Calculated properties

## ordered Hf0.25Zr0.5Ti0.25O2 in Cmmm, no. 65
rev-vdW-DF2 results
calculated widest gap near the Fermi level: 2.474 eV
calculated gap between filled and empty levels: 2.474 eV

## InAlAsP in P3m1, (11-20) surface, 8.2 Å film
r2SCAN meta-GGA results
calculated smallest direct gap: 2.143 eV

## AlB2N3 in I-4m2, no. 119
SevenNet-0 (machine-learned potential) results
volume: 7 Å³/atom

## Cu3Ni in R-3m, no. 166, (11-20)-oriented surface, 3.7 Å slab
r2SCAN meta-GGA results
net magnetic moment: 0.2 μB/atom

## dhcp Co in P63/mmc, (0001) surface, 9.9 Å film
DFT-LDA results
net magnetic moment: 1.6 μB/atom

## manganese bismuthide in P63/mmc, no. 194, (11-20)-oriented surface, 4.2 Å slab
DFT-LDA results
work function: 4.4 eV

## hexagonal La2O3 in P-3m1, (0001) surface, 18.1 Å film
r2SCAN meta-GGA results
ionization energy: 5.7 eV

## Ti2Hf3CN4 in R3m, no. 160
DFT (PBE) results
lattice constant a: 3.163 Å
lattice constant c: 38.31 Å

## cinnabar-type mercury(II) telluride, (10-10)-oriented surface, 6.5 Å slab
DFT (PBEsol) results
mean distance to the nearest neighbour: 2.740 Å
distance between the film's outermost nuclei: 4.329 Å
shortest distance between two atoms: 2.713 Å

## HfTiCSi in Pmn21, (100) surface, 9.1 Å film
r2SCAN meta-GGA results
work function: 3.4 eV

## Si2CGe in Pmn21, no. 31, (100)-oriented surface, 8.4 Å slab
DFT (PBEsol) results
ionization energy: 4.8 eV

## magnesium monoxide
GW (G0W0@PBE) results
calculated band gap: 7.0 eV
observed: band gap 7.8 eV (direct)